According to PBEsol, Al$_{12}$NbHf$_3$ (Im$\bar{3}$m) has a reflectance at 589 nm of 51.06 %, a refractive index at 589 nm of 2.724, an extinction coefficient at 589 nm of 2.898, a refractive index at 193 nm of 1.030 and an extinction coefficient at 193 nm of 2.689.